Simulation summary

Formula  Space group  System  Method  Result  expt.
Bi3YSr3  P213  temperature: 300  r2SCAN+rVV10  lattice thermal conductivity along the most conductive direction at 300 K (BTE, r2SCAN) 0.94 W m⁻¹ K⁻¹; r2SCAN-BTE orientationally averaged lattice thermal conductivity at 300 K in the isotopically pure limit 0.94 W m⁻¹ K⁻¹; four-phonon scattering fraction for heat-carrying modes at 300 K from the Boltzmann transport equation with r2SCAN 8.5 %; thermal-conductivity-weighted median phonon mean free path at 300 K from r2SCAN BTE calculations 16.5 nm; κL along a at 300 K (BTE, r2SCAN) 0.94 W m⁻¹ K⁻¹; lattice thermal conductivity along the b axis at 300 K (BTE, r2SCAN) 0.94 W m⁻¹ K⁻¹  -
Ta3AuAl2C  Fd-3m  -  r2SCAN  calculated density 12.91 g/cm^3; energy above the lowest-energy combination of other phases -18 meV/atom; crystal binding energy relative to isolated atoms 6.57 eV atom⁻¹; total DOS at the Fermi energy 0.32 per eV per atom  -
ZnFe4Zr  F-43m  -  r2SCAN  calculated density 7.64 g/cm^3; energy above the lowest-energy combination of other phases 93 meV/atom; crystal binding energy relative to isolated atoms 4.36 eV atom⁻¹; total DOS at the Fermi energy 1.25 per eV per atom  -
sodium azide (NaN3)  I4/mcm  -  r2SCAN  calculated density 2.17 g/cm^3; energy above the lowest-energy combination of other phases 21 meV/atom; crystal binding energy relative to isolated atoms 3.97 eV atom⁻¹  NaN3 (F5_1, trigonal, R-3m): density 1.846 g/cm³
KHI2  C2/m  -  r2SCANh  theoretical smallest direct band-gap energy Eg,dir 4.55 eV; theoretical band gap in the presence of spin-orbit coupling 4.23 eV; calculated density 2.98 g/cm^3; energy above the lowest-energy combination of other phases 42 meV/atom  -
InIrSc2  Fm-3m  -  r2SCAN+rVV10  calculated density 8.74 g/cm^3; energy above the lowest-energy combination of other phases 114 meV/atom; crystal binding energy relative to isolated atoms 5.39 eV atom⁻¹; total DOS at the Fermi energy 0.48 per eV per atom  -
ordered Ge0.25Si0.75  I-42d  temperature: 300  Boltzmann equation in the hybrid HSE06  directionally averaged HSE06 κL at 300 K 71.9 W m⁻¹ K⁻¹; phonon thermal conductivity κph in the direction where it is lowest, from the Boltzmann equation with HSE06 at 300 K 67.82 W m⁻¹ K⁻¹; κph anisotropy ratio (max/min, 300 K, HSE06-BTE) 1.09; average phonon linewidth-to-frequency ratio at 300 K from the Boltzmann transport equation with HSE06 0.33 %; fractional contribution of the wave-like channel to κph at T = 300 K (BTE, HSE06 force constants) 0.33 %  Ge0.25Si0.75 (alloy, amorphous): thermal conductivity 0.76 W/(m K) (298 K, cross-plane, sputtered film)
NiNa2Si11  P42/mmc  -  HSE06  magnetic moment 0.0 μ_B/atom  -